Simulation summary

r2SCAN ΔSCF predicts that an O atom (neighbours Zn at 1.93 Å (which has 4 O), Zn at 1.93 Å (4 O), Zn at 1.93 Å (4 O); 3.76 Å from the defect) at an O vacancy holding one H (charge +1; as H on metal; the missing O was bonded to 1 Ga and 2 Zn; nearest metals Ga at 1.7 Å, Zn at 1.9 Å, Zn at 2.1 Å, Ga at 3.2 Å and Zn at 3.2 Å) in amorphous Ga-Zn oxide (Ga:Zn = 1:5) (remark: not checked against measurements; a learned potential made the glass; without the cell's charged background, about 0.2 eV higher per unit of positive charge) has an oxygen 1s core-level binding energy minus its mean value in the film without defects of -0.62 eV.

DD-PBE0 on HSE06 geometries predicts that a defect pair of a Fe atom occupying a Ga lattice site and a Zn atom occupying a Ga lattice site in beta-gallium sesquioxide in C2/m (charge +1, spin 3/2, on the Ga site with 4 O at a mean 1.84 Å and the Ga site with 6 O at a mean 2.00 Å, about C1 symmetry, nucleus: O with 1 Fe at 1.86 Å and 2 Ga at 1.89 Å, 1.86 Å from the atom with the most spin) (remark: the ground state is unsure) has a ¹⁷O A_iso of -6.35 MHz, an anisotropic ¹⁷O hyperfine coupling constant b (A∥ = a + 2b) of -4.47 MHz, a CQ(¹⁷O) of 7.34 MHz and a ∫(ρ↑ − ρ↓) dV over the atom's Voronoi cell of 0.023 electrons.

r2SCAN+rVV10 predicts that the etch step (*O)SiF3 + HF(g) → *OH + SiF4(g) (HF breaking the last Si-O back bond; once the site has reacted with 3 HF) on bare α-quartz SiO2(0001), closed by siloxane bridges (1.44 nm² cell) has a Δμz per cell (TS − initial surface, z pointing out of the surface) of -0.34 e Å and an outward dipole difference per cell, μ_final − μ_initial, between the surfaces after and before the step, with any gaseous product desorbed of 0.17 e Å.

rev-vdW-DF2 predicts that the dissociation of SiBrI3* into SiI3* and Br* on Si-terminated hexagonal MoSi2(10-11) (remark: this method missed its lab check) has an activation barrier relative to the adsorbed reactant of 0.66 eV and a transition-state energy referenced to the vapour-phase reactant of -0.07 eV.